r²SCAN predicts that TmAgS₂ in I4₁md, #109 has a density-of-states mass of conduction electrons of 0.29 m₀, an effective DOS N_c (T = 300 K) of 3.9e+18 per cm³, a ΔE to next CB of 0.31 eV, an effective mass of a hole (m*_h) of 0.60 m₀, a hole DOS mass m_dh of 1.9 m₀ and a 300 K effective density of valence-band states N_V of 6.6e+19 per cm³.
r2SCAN+rVV10 predicts that Rb₅PdO₂I in P4/mmm, #123 has a density-of-states mass of conduction electrons of 2.1 m₀, an effective DOS N_c (T = 300 K) of 7.5e+19 per cm³, a ΔE to next CB of 1.10 eV, an effective mass of a hole (m*_h) of 5.4 m₀, a hole DOS mass m_dh of 8.3 m₀ and a 300 K effective density of valence-band states N_V of 6e+20 per cm³.
r²SCAN gives Ca₂TeO₅ in C2/c, #15 a density-of-states mass of conduction electrons of 0.50 m₀, an effective DOS N_c (T = 300 K) of 8.9e+18 per cm³, a ΔE to next CB of 1.84 eV, an effective mass of a hole (m*_h) of 5.2 m₀, a hole DOS mass m_dh of 5.2 m₀ and a 300 K effective density of valence-band states N_V of 3e+20 per cm³.
r²SCAN predicts that In₃GaO₆ in Ia3̄, #206 has a density-of-states mass of conduction electrons of 0.21 m₀, an effective DOS N_c (T = 300 K) of 2.4e+18 per cm³, a ΔE to next CB of 3.83 eV, an effective mass of a hole (m*_h) of 4.7 m₀, a hole DOS mass m_dh of 12 m₀ and a 300 K effective density of valence-band states N_V of 1.1e+21 per cm³.
r2SCAN+rVV10 gives Ge₃Te₂Se in P3̄m1, #164 a density-of-states mass of conduction electrons of 0.62 m₀, an effective DOS N_c (T = 300 K) of 1.2e+19 per cm³, a ΔE to next CB of 0.00 eV, an effective mass of a hole (m*_h) of 0.025 m₀, a hole DOS mass m_dh of 0.088 m₀ and a 300 K effective density of valence-band states N_V of 6.5e+17 per cm³.
r²SCAN gives K2BO3 in P63/mmc a density-of-states mass of conduction electrons of 7.5 m₀, an effective DOS N_c (T = 300 K) of 5.2e+20 per cm³, an energy separation to the next conduction band of the same spin of 0.00 eV, an effective mass of a hole (m*_h) of 9.4 m₀, a hole DOS mass m_dh of 13 m₀ and a 300 K effective density of valence-band states N_V of 1.2e+21 per cm³.
r²SCAN predicts that Na2Cr2HfS6 in C2/m has a density-of-states mass of conduction electrons of 6.0 m₀, an effective DOS N_c (T = 300 K) of 3.7e+20 per cm³, an energy separation to the next conduction band of the same spin of 0.00 eV, an effective mass of a hole (m*_h) of 1.4 m₀, a hole DOS mass m_dh of 5.3 m₀ and a 300 K effective density of valence-band states N_V of 3.1e+20 per cm³.
r2SCAN+rVV10 predicts that Bi2Po2S in R-3m has a density-of-states mass of conduction electrons of 0.053 m₀, an effective DOS N_c (T = 300 K) of 3e+17 per cm³, a ΔE to next CB of 0.98 eV, an effective mass of a hole (m*_h) of 0.14 m₀, a hole DOS mass m_dh of 0.13 m₀ and a 300 K effective density of valence-band states N_V of 1.2e+18 per cm³.
r²SCAN predicts that tungstia (WO₃) in Im3̄, #204 has a density-of-states mass of conduction electrons of 1.9 m₀, an effective DOS N_c (T = 300 K) of 6.5e+19 per cm³, a ΔE to next CB of 0.00 eV, an effective mass of a hole (m*_h) of 4.1 m₀, a hole DOS mass m_dh of 16 m₀ and a 300 K effective density of valence-band states N_V of 1.6e+21 per cm³.
r2SCAN+U gives Mg3FeO4 in P-1 a density-of-states mass of conduction electrons of 4.1 m₀, an effective DOS N_c (T = 300 K) of 2.1e+20 per cm³, an energy separation to the next conduction band of the same spin of 0.10 eV, an effective mass of a hole (m*_h) of 22 m₀, a hole DOS mass m_dh of 14 m₀ and a 300 K effective density of valence-band states N_V of 1.4e+21 per cm³.
r2SCAN+rVV10 predicts that Bi₂Cu₂Al₂S₃Cl₈ in P6₃/m, #176 has a density-of-states mass of conduction electrons of 0.56 m₀, an effective DOS N_c (T = 300 K) of 1.1e+19 per cm³, a ΔE to next CB of 0.02 eV, an effective mass of a hole (m*_h) of 0.69 m₀, a hole DOS mass m_dh of 2.2 m₀ and a 300 K effective density of valence-band states N_V of 8.4e+19 per cm³.
r2SCAN+rVV10 predicts that C₃₀H₂₄N₄O₂ in P1, #1 has a density-of-states mass of conduction electrons of 7.3 m₀, an effective DOS N_c (T = 300 K) of 4.9e+20 per cm³, a ΔE to next CB of 0.47 eV, an effective mass of a hole (m*_h) of 14 m₀, a hole DOS mass m_dh of 9.0 m₀ and a 300 K effective density of valence-band states N_V of 6.8e+20 per cm³.
r2SCAN+U predicts that Ba₃Fe₂Ta₆O₂₁ in C2/c, #15 has a density-of-states mass of conduction electrons of 2.5 m₀, an effective DOS N_c (T = 300 K) of 9.7e+19 per cm³, an energy separation to the next conduction band of the same spin of 0.13 eV, an effective mass of a hole (m*_h) of 4.3 m₀, a hole DOS mass m_dh of 5.0 m₀ and a 300 K effective density of valence-band states N_V of 2.8e+20 per cm³.
r2SCAN+rVV10 predicts that C₁₀H₁₈N₄O₂ in P2₁2₁2, #18 has a density-of-states mass of conduction electrons of 10 m₀, an effective DOS N_c (T = 300 K) of 8.5e+20 per cm³, a ΔE to next CB of 0.00 eV, an effective mass of a hole (m*_h) of 2.7 m₀, a hole DOS mass m_dh of 2.9 m₀ and a 300 K effective density of valence-band states N_V of 1.2e+20 per cm³.
r²SCAN gives Sr₃H₅At in Cmcm, #63 a density-of-states mass of conduction electrons of 0.93 m₀, an effective DOS N_c (T = 300 K) of 2.2e+19 per cm³, a ΔE to next CB of 0.57 eV, an effective mass of a hole (m*_h) of 0.98 m₀, a hole DOS mass m_dh of 1.2 m₀ and a 300 K effective density of valence-band states N_V of 3.3e+19 per cm³.
r²SCAN gives KMoO2(PO4) in Fddd a density-of-states mass of conduction electrons of 6.4 m₀, an effective DOS N_c (T = 300 K) of 4e+20 per cm³, a ΔE to next CB of 0.00 eV, an effective mass of a hole (m*_h) of 7.4 m₀, a hole DOS mass m_dh of 5.2 m₀ and a 300 K effective density of valence-band states N_V of 3e+20 per cm³.